First-principles data

## Y3PtAu2In3 [P-62m]
r2SCAN results
R at λ = 450 nm: 50 %
R at λ = 550 nm: 51 %
R at λ = 633 nm: 54 %
R at λ = 650 nm: 54 %

## LaNi2Ga5 [Immm]
r2SCAN results
R at λ = 450 nm: 50 %
R at λ = 550 nm: 54 %
R at λ = 633 nm: 57 %
R at λ = 650 nm: 57 %

## TmZn2 [Imma]
r2SCAN results
R at λ = 450 nm: 43 %
R at λ = 550 nm: 56 %
R at λ = 633 nm: 60 %
R at λ = 650 nm: 62 %

## YPtSn3 [I4mm]
r2SCAN results
R at λ = 450 nm: 60 %
R at λ = 550 nm: 64 %
R at λ = 633 nm: 62 %
R at λ = 650 nm: 62 %

## LaMg8Zn4 [I4/mmm]
r2SCAN results
R at λ = 450 nm: 74 %
R at λ = 550 nm: 76 %
R at λ = 633 nm: 77 %
R at λ = 650 nm: 77 %

## Pd3Cu2Al [Cmmm]
r2SCAN results
R at λ = 450 nm: 51 %
R at λ = 550 nm: 59 %
R at λ = 633 nm: 64 %
R at λ = 650 nm: 65 %

## FePd5Cu4 [P4/mmm]
r2SCAN results
R at λ = 450 nm: 57 %
R at λ = 550 nm: 61 %
R at λ = 633 nm: 66 %
R at λ = 650 nm: 67 %

## NbW6Mo5 [Immm]
r2SCAN results
R at λ = 450 nm: 55 %
R at λ = 550 nm: 56 %
R at λ = 633 nm: 58 %
R at λ = 650 nm: 58 %

## YbPtIn2 [Cmcm]
r2SCAN results
R at λ = 450 nm: 52 %
R at λ = 550 nm: 50 %
R at λ = 633 nm: 54 %
R at λ = 650 nm: 56 %

## Co5Pt [P4/mmm]
r2SCAN results
R at λ = 450 nm: 62 %
R at λ = 550 nm: 63 %
R at λ = 633 nm: 63 %
R at λ = 650 nm: 65 %

## perovskite-type CeRh3B
r2SCAN results
R at λ = 450 nm: 60 %
R at λ = 550 nm: 52 %
R at λ = 633 nm: 56 %
R at λ = 650 nm: 55 %

## Sc2PdPt9 [P4/mmm]
r2SCAN results
R at λ = 450 nm: 58 %
R at λ = 550 nm: 61 %
R at λ = 633 nm: 57 %
R at λ = 650 nm: 58 %